First-principles data

Within PBEsol, the band of the Si-O stretch of OH bonded to Ru and Si (one mode per cell) at the reacting site after the step O-H* + Ru(EtCp)(dmpd) → O-Ru(EtCp)* + Hdmpd (dmpd = 2,4-dimethylpentadienyl) on hydroxylated α-cristobalite SiO2(101) (single silanols, 4.9 OH/nm²) (1.6 nm² per periodic cell) (remark: the product may have lower forms) is found to have a ⟨d⟩ of the stretching bonds of 1.668 Å.